Simulation summary

Crystal & Method & Remark & Reaction energy (each species adsorbed separately) [eV] \\
\hline
CCCH2CH2CHO(a) → CCCH2CH2CO(a) + H(a) on the Ir(100) facet & rev-vdW-DF2 & not checked against measurements & -0.76 \\